Simulation summary

rev-vdW-DF2 predicts that the elementary step Mo(CO)6* → Mo(CO)5* + CO* on the Si-terminated tetragonal MoSi2(112) slab bearing 3.6 N(CH3)2 species per nm² (slab area 1.65 × 10⁻¹⁴ cm² per cell) has a length of the breaking Mo-C bond in the transition state of 2.46 Å, a magnitude of the imaginary vibrational wavenumber at the saddle point, slab kept rigid of 45 cm-1, a net Bader charge of the adsorbate at the transition state of -1.92 e and a change in forward activation energy on including zero-point energy of -0.05 eV.
rev-vdW-DF2 gives the reaction MoCp(CO)2(NO)* → MoCp(CO)(NO)* + CO* on Mo(110) precovered with 9.1 NH per nm² (slab area 1.75 × 10⁻¹⁴ cm² per cell) (remark: the layer has a lower arrangement that the search missed; the barrier may be too high, as the path starts above the reactants' lowest state) a length of the breaking Mo-C bond in the transition state of 2.95 Å, a magnitude of the imaginary vibrational wavenumber at the saddle point, slab kept rigid of 149 cm-1, a net Bader charge of the adsorbate at the transition state of -2.60 e and a change in forward activation energy on including zero-point energy of -0.04 eV.